First-principles data

harmonic transition-state theory on optB88-vdW//rev-vdW-DF2 run on H loss from adsorbed CH2NCH to give CH2NC* and H* on β-Mo2N(001) with Mo/N termination (remark: the same calculation in rev-vdW-DF2 missed its lab check on barriers; the program warned about an electronic state) finished: lg(k_fwd/s⁻¹) at 200 °C = 7.5, lg(k_fwd/s⁻¹) at 300 °C = 8.5, lg(k_fwd/s⁻¹) at 400 °C = 9.2, log10 of the site-normalized backward rate constant in s⁻¹ at unit coverages, 300 °C = 8.8
r2SCAN-D4//ωB97X-D3(BJ) run on production of OH⁻ plus GeF(OH)2 by dissociative attachment of a free electron to vapor-phase GeF(OH)3 (remark: not checked against measurements) finished: thermochemical threshold at 0 K = 2.60 eV